DFT results

formula; symmetry; method; remark; result
ordered Mg0.5Zn0.25Cd0.25S; I-4, #82; DFT (r2SCAN); -; "harmonic mean of the directional hole effective masses 0.577 mₑ; ω_max(Γ) of the simulation cell 360.4 cm⁻¹; mixing enthalpy with respect to I-42d MgZnS2 and I-42d MgCdS2 4.101 meV per atom"
Ba3Sr3P3I2Cl; Cm, #8; DFT (PBEsol); doubtful; harmonic mean of the directional hole effective masses 2.213 mₑ
RbIn2TlSe4; P-6m2, #187; TASK; -; harmonic mean of the directional hole effective masses 0.902 mₑ
Zn2OS; I-42d, #122; DFT (PBEsol); -; "harmonic mean of the directional hole effective masses 0.423 mₑ; polycrystalline shear modulus in the Voigt-Reuss-Hill approximation 36.78 GPa; Hill Young's modulus E_H 98.96 GPa; elastic stiffness coefficient c11 131.7 GPa; elastic stiffness coefficient c12 91.66 GPa; elastic stiffness coefficient c13 93.80 GPa"
Al2CO; I-42d, #122; DFT (r2SCAN); -; "harmonic mean of the directional hole effective masses 1.308 mₑ; polycrystalline shear modulus in the Voigt-Reuss-Hill approximation 89.89 GPa; Hill Young's modulus E_H 228.9 GPa; elastic stiffness coefficient c11 215.1 GPa; elastic stiffness coefficient c12 152.8 GPa"
KLiGeCl6; F-43m; r²SCAN+rVV10; doubtful; harmonic mean of the directional hole effective masses 1.257 mₑ
NaAlS2; I-42d, #122; DFT (r2SCAN); doubtful; harmonic mean of the directional hole effective masses 0.806 mₑ
K2SnH6; Fm-3m, #225; DFT (PBEsol); -; "harmonic mean of the directional hole effective masses 0.733 mₑ; polycrystalline shear modulus in the Voigt-Reuss-Hill approximation 8.76 GPa; Hill Young's modulus E_H 22.27 GPa; elastic stiffness coefficient c11 25.90 GPa; elastic stiffness coefficient c12 11.46 GPa"
K4SiGeSb4; I222; SCAN+rVV10; -; harmonic mean of the directional hole effective masses 0.697 mₑ
LiCuSc2S4; I-42m; DFT (PBEsol); doubtful; harmonic mean of the directional hole effective masses 2.139 mₑ
CsLiSnCl6; P312, #149; PBEsol+D3(BJ); doubtful; harmonic mean of the directional hole effective masses 3.932 mₑ
CaAg2Se2; P-3m1, #164; AK13; -; harmonic mean of the directional hole effective masses 0.792 mₑ
AgAlC4P2N2; Cmm2, #35; DFT (r2SCAN); -; harmonic mean of the directional hole effective masses 2.213 mₑ
Al6As5Sb; Pmm2; DFT (r2SCAN); -; harmonic mean of the directional hole effective masses 0.340 mₑ
NaAgNb6O16; C2; r²SCAN+D3(BJ)-ATM; doubtful; harmonic mean of the directional hole effective masses 3.632 mₑ
Cs2Ni2CoS4; Fmmm, #69; DFT (r2SCAN); -; "harmonic mean of the directional hole effective masses 3.796 mₑ; ω_max(Γ) of the simulation cell 379.5 cm⁻¹; largest local magnetic moment (spin contribution) 1.078 μ_B"
BeAl2Te4; I-4, #82; DFT-LDA; -; harmonic mean of the directional hole effective masses 0.287 mₑ
half-Heusler ScPtSb; F-43m; optB88-vdW; -; harmonic mean of the directional hole effective masses 0.186 mₑ
CoPtBr6; R-3, #148; hybrid DFT (HSE06); doubtful; harmonic mean of the directional hole effective masses 0.871 mₑ
YHTe2; P21/m, #11; r²SCAN+D3(BJ); -; "harmonic mean of the directional hole effective masses 0.376 mₑ; ω_max(Γ) of the simulation cell 2101 cm⁻¹"
RbAlAsH; P3m1, #156; DFT (r2SCAN); doubtful; harmonic mean of the directional hole effective masses 0.512 mₑ
ordered CuZn0.5Cd0.5VO4; C2/m, #12; DFT (PBEsol); -; "harmonic mean of the directional hole effective masses 2.095 mₑ; polycrystalline shear modulus in the Voigt-Reuss-Hill approximation 37.86 GPa; Hill Young's modulus E_H 103.7 GPa; ω_max(Γ) of the simulation cell 821.0 cm⁻¹; mixing enthalpy with respect to Cmcm CuCdVO4 and Cmcm CuZnVO4 0.901 meV per atom; Poisson's ratio from the Hill-averaged bulk and shear moduli 0.369"
Ti4Ni3PtGe4; P-43m, #215; DFT-LDA; -; "harmonic mean of the directional hole effective masses 0.775 mₑ; mixing enthalpy with respect to F-43m TiPtGe and F-43m TiNiGe 19.15 meV per atom"
NaICl; P1, #1; DFT (PBEsol); -; "harmonic mean of the directional hole effective masses 0.931 mₑ; polycrystalline shear modulus in the Voigt-Reuss-Hill approximation 4.63 GPa; Hill Young's modulus E_H 12.45 GPa; Poisson's ratio from the Hill-averaged bulk and shear moduli 0.343; polycrystalline P-wave velocity 2.450 km/s"
GaSb2BP4; Pm, #6; DFT (r2SCAN); -; harmonic mean of the directional hole effective masses 0.559 mₑ
dolomite-type SrMgC2O6; -; PBEsol+D3(BJ); doubtful; harmonic mean of the directional hole effective masses 3.736 mₑ
ordered Sn0.2Si0.7Ge0.1; Cm, #8; DFT (r2SCAN); -; "harmonic mean of the directional hole effective masses 0.175 mₑ; ω_max(Γ) of the simulation cell 491.6 cm⁻¹; mixing enthalpy with respect to C2/m SnSi4 and C2/m SnGe4 5.944 meV per atom"
Cs2TiBr4Cl2; I4/mmm, #139; optB88-vdW; doubtful; harmonic mean of the directional hole effective masses 1.112 mₑ
Fr3CsAt4; Im-3m, #229; SCAN+rVV10; -; "harmonic mean of the directional hole effective masses 0.829 mₑ; mixing enthalpy with respect to Pm-3m FrAt and Pm-3m CsAt 0.730 meV per atom"
YLiO2; P63/mmc, #194; MS-PBEl; -; harmonic mean of the directional hole effective masses 1.403 mₑ
AuBSe2; I-42d, #122; mBJ; -; harmonic mean of the directional hole effective masses 0.653 mₑ
BaAg2F8; I422, #97; optB88-vdW; doubtful; harmonic mean of the directional hole effective masses 3.689 mₑ